Computed values

gas-phase electron–RuCl(NH2) collision process yielding the Ru(NH2)⁺ fragment ion, a neutral Cl atom and 2 free electrons
functional: B2GP-PLYP-D3(BJ)//ωB97X-D3(BJ)
remark: not checked against measurements
reaction threshold energy from thermochemistry at 0 K: 11.33 eV

gas-phase ion-pair formation e⁻ + GaMe(NCO) → GaMe⁺ + NCO⁻ + e⁻
functional: B2GP-PLYP-D3(BJ)//ωB97X-D3(BJ)
remark: not checked against measurements
reaction threshold energy from thermochemistry at 0 K: 7.20 eV

gas-phase ion-pair formation e⁻ + n-C6H14 → nBu⁺ (rearranged) + C2H5⁻ + e⁻, parent molecule: hexane
functional: r2SCAN-D4//ωB97X-D3(BJ)
remark: not checked against measurements
reaction threshold energy from thermochemistry at 0 K: 10.85 eV

the gas-phase dissociative ionization e⁻ + SiMe3(tBu) → SiMe2(tBu)⁺ + CH3 + 2 e⁻
functional: PBE0-D3(BJ)//ωB97X-D3(BJ)
remark: not checked against measurements
reaction threshold energy from thermochemistry at 0 K: 9.86 eV

gas-phase dissociative electron attachment e⁻ + ZrCpBr2 → ZrBr2⁻ + Cp
functional: ωB97M-V//ωB97X-D3(BJ)
remark: not checked against measurements; a ground state's spin is unsure
reaction threshold energy from thermochemistry at 0 K: 3.17 eV

gas-phase dissociative ionization e⁻ + Ru(chd)(CO)3 → Ru(chd)(CO)2⁺ + CO + 2 e⁻, chd: 1,3-cyclohexadiene
functional: B2GP-PLYP-D3(BJ)//ωB97X-D3(BJ)
remark: not checked against measurements
reaction threshold energy from thermochemistry at 0 K: 9.04 eV

production of CH3⁻ plus CH2F by dissociative attachment of a free electron to vapor-phase C2H5F, parent molecule: fluoroethane
functional: r2SCAN-D4//ωB97X-D3(BJ)
remark: not checked against measurements
reaction threshold energy from thermochemistry at 0 K: 3.71 eV

the gas-phase dissociative ionization e⁻ + IrH(chd) → IrH⁺ + chd + 2 e⁻, chd: 1,3-cyclohexadiene
functional: r2SCAN-D4//ωB97X-D3(BJ)
remark: not checked against measurements
reaction threshold energy from thermochemistry at 0 K: 12.08 eV

dissociative attachment of a free electron to BiOCl (gas phase, products BiO⁻ and Cl)
functional: ωB97M-V//ωB97X-D3(BJ)
remark: not checked against measurements
reaction threshold energy from thermochemistry at 0 K: 1.59 eV

the gas-phase ion-pair formation e⁻ + SiMe3(NEt2) → SiMe2(NEt2)⁺ + CH3⁻ + e⁻
functional: PBE0-D3(BJ)//ωB97X-D3(BJ)
remark: not checked against measurements
reaction threshold energy from thermochemistry at 0 K: 9.14 eV

gas-phase reaction e + ReO3F → ReO3 + F⁺ + 2e
functional: r2SCAN-D4//ωB97X-D3(BJ)
remark: not checked against measurements
reaction threshold energy from thermochemistry at 0 K: 23.17 eV

reaction Fe(C4H6)(CO)2(g) + e⁻ → Fe(C4H6)(CO)⁺(g) + CO(g) + 2e⁻, ligand: butadiene
functional: ωB97M-V//ωB97X-D3(BJ)
remark: not checked against measurements; a ground state's spin is unsure
reaction threshold energy from thermochemistry at 0 K: 7.46 eV

e + Ir(O2CH) → Ir+ + O2CH- + e (ion-pair production, gas phase)
functional: PBE0-D3(BJ)//ωB97X-D3(BJ)
remark: not checked against measurements; a ground state's spin is unsure
reaction threshold energy from thermochemistry at 0 K: 8.51 eV

I⁻ production by DEA to gas-phase SbH2I with SbH2 as the neutral fragment
functional: PBE0-D3(BJ)//ωB97X-D3(BJ)
remark: not checked against measurements
reaction threshold energy from thermochemistry at 0 K: -0.81 eV

gas-phase dissociative ionization e⁻ + InMe(NiPr2) → InMe⁺ + NiPr2 + 2 e⁻
functional: ωB97M-V//ωB97X-D3(BJ)
remark: not checked against measurements
reaction threshold energy from thermochemistry at 0 K: 8.44 eV

gas-phase electron–GaH2F collision process yielding the GaHF⁺ fragment ion, a neutral H atom and 2 free electrons
functional: PBE0-D3(BJ)//ωB97X-D3(BJ)
remark: not checked against measurements
reaction threshold energy from thermochemistry at 0 K: 11.17 eV

the gas-phase ion-pair formation e⁻ + c-C6H12 → C6H11⁺ (SMILES [CH]1CCCCC1) + H⁻ + e⁻, parent molecule: cyclohexane
functional: B2GP-PLYP-D3(BJ)//ωB97X-D3(BJ)
remark: not checked against measurements
reaction threshold energy from thermochemistry at 0 K: 10.60 eV

gas-phase electron-impact dissociative ionization B(CF3)2 + e⁻ → CF3⁺ + B(CF3) + 2e⁻
functional: r2SCAN-D4//ωB97X-D3(BJ)
remark: not checked against measurements
reaction threshold energy from thermochemistry at 0 K: 12.67 eV

Pd⁺ formation with allyl radical loss by electron impact in the gas phase (e + Pd(C3H5) → Pd⁺ + C3H5 + 2e)
functional: B2GP-PLYP-D3(BJ)//ωB97X-D3(BJ)
remark: not checked against measurements
reaction threshold energy from thermochemistry at 0 K: 10.09 eV

gas-phase dissociative ionization e⁻ + GaH3(py) → GaH3⁺ (as loosely held pieces) + pyridine + 2 e⁻, py: pyridine
functional: r2SCAN-D4//ωB97X-D3(BJ)
remark: not checked against measurements
reaction threshold energy from thermochemistry at 0 K: 11.17 eV

gas-phase dissociative electron attachment e⁻ + SnMe(OH)3 → SnMe(OH)2⁻ + OH
functional: PBE0-D3(BJ)//ωB97X-D3(BJ)
remark: not checked against measurements
reaction threshold energy from thermochemistry at 0 K: 1.61 eV

gas-phase dissociative electron attachment e⁻ + Ru(MeCp)H → Ru(MeCp) + H⁻
functional: r2SCAN-D4//ωB97X-D3(BJ)
remark: not checked against measurements
reaction threshold energy from thermochemistry at 0 K: 2.60 eV

the gas-phase dissociative ionization e⁻ + TaEtCl2 → TaCl2 + C2H5⁺ + 2 e⁻
functional: B2GP-PLYP-D3(BJ)//ωB97X-D3(BJ)
remark: not checked against measurements; a ground state's spin is unsure
reaction threshold energy from thermochemistry at 0 K: 10.97 eV

gas-phase dissociative electron attachment e⁻ + SiCl3(NHtBu) → SiCl2(NHtBu) + Cl⁻
functional: r2SCAN-D4//ωB97X-D3(BJ)
remark: not checked against measurements
reaction threshold energy from thermochemistry at 0 K: 1.05 eV